Computed values

gaseous FeF3⁻, quintet, anion of: iron trifluoride
functional: ωB97X-D3(BJ)
vibrational zero-point energy: 0.128 eV

cubic diamond (C), substitutional B (BC), charge state -1, free-carrier scattering neglected
functional: r²SCAN + T-matrix and Boltzmann transport
remark: this method missed its lab check on dopants that give free carriers
phononic thermal conductivity at 300 K with 1 × 10¹⁷ defects per cubic centimeter: 2340 W/mK
κ_ph (T = 300 K, n_def = 1 × 10¹⁸ cm⁻³): 2340 W/mK
lattice thermal conductivity at 300 K for a defect concentration of 1 × 10¹⁹ cm⁻³: 2310 W/mK
phononic thermal conductivity at 300 K with 1 × 10²⁰ defects per cubic centimeter: 2060 W/mK
lattice thermal conductivity at 300 K for a defect concentration of 1 × 10²¹ cm⁻³: 1300 W/mK

aniline adsorbed on hydroxylated monoclinic HfO2(001), with 7.6 bridging OH per nm², adsorbed as the whole molecule, 0.95 per square nanometre
functional: RPBE-D3//r²SCAN+rVV10
remark: not checked against measurements
energy of adsorption, negative when adsorption is favorable: -1.10 eV

amorphous 3:1:2 indium-gallium-zinc oxide, O atom (bonded to 2 In, 1 Ga and 1 Zn; 3.37 Å from the defect) at an O vacancy holding one H (charge +1; as H on metal; the missing O was bonded to 4 In; nearest metals In at 2.1 Å, In at 2.3 Å, In at 2.3 Å, In at 2.5 Å and Ga at 3.5 Å)
functional: HSE06 on r²SCAN geometries
remark: such values missed their lab check; a learned potential made the glass
¹⁷O C_Q: 2.56 MHz

single Mo adatom on S-covered Ru(0001) (θ_S = 0.25 ML)
functional: GGA-PBEsol
remark: the same calculation in r2SCAN+rVV10 missed its lab check on metal adatoms; the added element's arrangement is assumed
adatom adsorption energy E_ads (gas-phase atom as zero, negative if bound): -5.960 eV

amorphous Al2O3 on amorphous InGaZnO4, In atom (bonded to 5 O at 2.12 to 2.35 Å and 1 N at 2.26 Å; bonded to the added N; 1.0 Å into the amorphous InGaZnO4 from the interface) at an O vacancy with added NH (charge +2; 1.4 Å into the amorphous InGaZnO4 from the interface) in a stack
functional: HSE06
remark: one small model of the interface; includes a wider rearrangement of the stack; the passivant doesn't stay bonded at the defect
ground-state intrinsic atomic orbital charge q_IAO of In: 1.21 e

layer of Br adatoms on the Si-terminated (110) surface of Mo5Si3, supercell area of 1.01 nm²
functional: harmonic free energies on RPBE//rev-vdW-DF2
remark: not checked against measurements; rough, and ignores reactions
equilibrium coverage at 200 °C and 10 Pa Br2: 7.0 per nm²
equilibrium coverage at 300 °C and 10 Pa Br2: 6.0 per nm²
equilibrium coverage at 400 °C and 10 Pa Br2: 6.0 per nm²

H interstitial in an amorphous Sn-Zn mixed oxide (Sn:Zn = 1:2 by moles of metal), charge: 0, H–Zn bonds: 1.74 Å and 1.81 Å, nearest O to H: 2.27 Å
functional: r²SCAN
remark: a learned potential made the glass
QTAIM charge of H: -0.16 e

bcc Hg, at the r2SCAN equilibrium geometry
functional: r²SCAN + SOC
remark: the lattice has imaginary phonons at 295 K in one or more functionals
ρ₀λ figure of merit in the constant-mean-free-path approximation: 22.5 ×10⁻¹⁶ Ω m²

adsorbed SiCH3 on Si-terminated TaSi2(10-12)
functional: r²SCAN+rVV10//rev-vdW-DF2
remark: the same calculation in rev-vdW-DF2 missed its lab check
ΔE_f (vs. CH4(g), SiH4(g), H2(g)): -0.57 eV

the reaction Mo((CH3)3CN)* → Mo* + (CH3)3CN* on Mo(110)
functional: harmonic transition-state theory on optB88-vdW//rev-vdW-DF2
remark: the same calculation in rev-vdW-DF2 missed its lab check on barriers; the saddle has no imaginary mode on a rigid slab; the barrier may be far too high, as the path may not begin at the reactant's lowest pose
log10 k_b (s⁻¹ per site, unit coverages) at 300 °C: 5.8

aqueous oxidation of the Si-H bond of Si(OSiH3)3-H (a cluster model of silicon's native oxide) by HO2⁻, 1 M etchant, +3 explicit H2O, multi-step oxidation
functional: ωB97M-V/SMD//B3LYP-D4
remark: this method missed its lab check; probably too high, as this functional overestimates saddles with a long O-O bond
gas-phase electronic contribution to the activation free energy at 25 °C: 80.3 kJ/mol
implicit solvation contribution to the free energy barrier at 25 °C: -7.4 kJ/mol
zero-point correction to the Gibbs free energy barrier at 25 °C: -7.1 kJ/mol
finite-temperature enthalpy correction to the Gibbs free energy barrier (without ZPVE) at 25 °C: -0.6 kJ/mol
entropic component of the activation free energy (−TΔS, 25 °C): 0.9 kJ/mol

a free-standing (01-12) film of 14 cation layers cut from α (corundum, R-3c) Ga2O3, indexed on a 5.0 × 5.0 × 13.4 Å cell, bare
functional: r²SCAN+rVV10
remark: not checked against measurements
mean d(M–O_3c) at the surface: 1.94 Å
Bader partial charge averaged over surface oxygen atoms bridging 3 cations: -1.26 e
mean d(M–O_4c) at the surface: 2.02 Å
Bader partial charge averaged over surface oxygen atoms bridging 4 cations: -1.29 e

low-density a-InGaZnO4 model with ρ = 5.53 g·cm⁻³, In atom (neighbours O at 2.04, 2.15, 2.17, 2.21 and 2.26 Å; nearest metal In at 3.07 Å; 4.82 Å from the defect) at an O vacancy (charge +1; the missing O was bonded to 1 In and 2 Ga; nearest metals Ga at 1.7 Å, In at 1.8 Å, Ga at 2.5 Å, Zn at 3.4 Å and In at 3.4 Å)
functional: HSE06 on r²SCAN geometries
remark: not checked against measurements; a learned potential made the glass; this method's Ga and In couplings were 30 to 70% too small in two measured radicals; the isotropic part lacks core polarization; this form is never the stable one in HSE06
A_iso(¹¹⁵In): 119 MHz
A_min(¹¹⁵In) (hyperfine principal value of smallest magnitude): 114 MHz
¹¹⁵In A-tensor principal value (middle by absolute value): 115 MHz
largest-magnitude eigenvalue of the In-115 hyperfine matrix: 127 MHz

aqueous cleavage of the Si-O bond of Si(CH3)3-OSiH3 (a cluster model of a low-k organosilicate) by HO2⁻ (keeping its O-O bond), 3 additional explicit water molecules, 1 M etchant, associative mechanism
functional: ωB97M-V/C-PCM//B3LYP-D4
remark: this method missed its lab check
overall free-energy barrier ΔG‡ (25 °C, largest climb from the reactants or any earlier minimum): 61.3 kJ/mol
base-10 logarithm of the per-bond Eyring rate in s⁻¹ at 25 °C and an etchant concentration of 1 mol L⁻¹: 2.1

gaseous BMe2(iPr)⁺, doublet, cation of: isopropyldimethylborane
functional: ωB97X-D3(BJ)
stockholder (Hirshfeld) charge on B: 0.31 e
sum of Hirshfeld atomic charges within each CH3 ligand: 0.10 e
q_Hirshfeld(iPr): 0.48 e
spin population (Hirshfeld) of the boron atom: 0.20
sum of Hirshfeld atomic spin populations within each CH3 ligand: 0.06
Hirshfeld spin population on the isopropyl ligand: 0.64

amorphous In-Zn oxide (In:Zn = 2:1), In atom (bonded to 5 O and 1 H; to 5 O without the defect; 2.02 Å from the defect) at an O vacancy holding two H (charge 0; as two H on metals; the missing O was bonded to 4 In; nearest metals In at 2.1 Å, In at 2.2 Å, In at 2.7 Å, In at 3.0 Å and In at 3.5 Å)
functional: r²SCAN
remark: such values missed their lab check, which had only other elements; a learned potential made the glass; the structure isn't a minimum in HSE06
QCC C_Q for In-115: -122 MHz
quadrupole asymmetry parameter η: 0.85

amorphous In-Zn-O with In:Zn = 1:2, O atom (neighbours Zn at 1.86 Å (which has 3 O), Zn at 1.90 Å (4 O), Zn at 1.94 Å (4 O); 3.28 Å from the defect) at an O vacancy (charge 0; the missing O was bonded to 1 In and 3 Zn; nearest metals In at 1.3 Å, Zn at 1.7 Å, Zn at 2.4 Å, Zn at 2.6 Å and Zn at 3.5 Å)
functional: r²SCAN
remark: such values missed their lab check; a learned potential made the glass
¹⁷O C_Q: 5.26 MHz
quadrupole asymmetry parameter η: 0.60

bare (110)-oriented tantalum surface, surface Ta atom (bonded to H and 10 Ta; level with the adsorbate-free surface's top heavy atom; one of 2 alike) beside reacted MeOH (split into CH3O (on Ta) and H (on Ta)), coverage 0.81 × 10¹⁴ cm⁻²
functional: r²SCAN ΔSCF on r²SCAN+rVV10 geometries
remark: other products may be lower
Ta 4f7/2 XPS peak position on a Fermi-referenced binding-energy scale calibrated with one measured line: 22.03 eV
ΔE_B(Ta 4f7/2) relative to the substrate line: 0.47 eV
ΔBE_initial(Ta 4f7/2) vs. substrate peak: 0.58 eV
final-state relaxation term in BE(Ta 4f7/2) − BE(substrate Ta 4f7/2): -0.11 eV

NiAl (Pm-3m, no. 221), isolated [111] wire in vacuum, 0.65 nm in diameter,, 14 atoms per unit cell, composition Al7Ni7
functional: r²SCAN
average change in bond distances from the unrelaxed bulk cut to the optimized geometry: -2.4 %
maximum internuclear distance across the wire: 4.6 Å

the gas-phase dissociation ZrCl2(OMe)2 → ZrCl2(OMe) + OCH3
functional: r²SCAN-D4//ωB97X-D3(BJ)
remark: not checked against measurements
D_0: 4.74 eV

pseudomorphic V on bare θ-TaN(0001), ending in Ta, 3 monolayers
functional: r²SCAN+rVV10
remark: the slab's magnetism may be an artefact
vacuum level relative to the Fermi level: 3.71 eV
shortest adlayer–Ta(substrate) interatomic distance, first adlayer: 2.68 Å
Bader charge per atom in the first layer: 0.21 e
layer-resolved Hirshfeld spin moment per atom of the top layer, absolute value: 2.23 Bohr magnetons
d-band center of the top layer relative to the Fermi level: 0.72 eV

4H-SiC (P63mc), Fe on Si's site, 4H polytype, charge 0, spin 2, on the hexagonal site of Si, about Cs symmetry, nucleus: Fe with 4 C at 1.98 Å, part of the defect and with the most spin
functional: DD-PBE0 on HSE06 geometries
Voronoi atomic spin population ρ: 3.445 electrons

transition state in the aqueous cleavage of the In-O bond of In(OH)2(H2O)-OZn(OH)(H2O)2 (a cluster model of an oxide of In, Ga, Zn or Sn, such as IGZO or ITO) by acid hydrolysis with H3O⁺, 3 further explicit waters, etchant at 1 mol/L, hydrolysis; at this point: In-O breaks
functional: B3LYP-D4/C-PCM
In-O bond distance (bond to the leaving group): 2.864 Å
magnitude of the imaginary frequency ν‡: 112 cm^-1